| compound | theory | remark | substitutional formation energy E_form (Sc supplied by solid scandium, Cu removed to solid copper) [eV] | ΔE_seg (this site minus the equivalent site at 3.7 Å depth) [eV] |
|---|---|---|---|---|
| single Sc-for-Cu substitution in the uppermost atomic plane of Cu(110) | BEEF-vdW on rescaled rev-vdW-DF2 geometries | the same calculation in rev-vdW-DF2 missed its lab check on pure metals | -0.50 | -0.31 |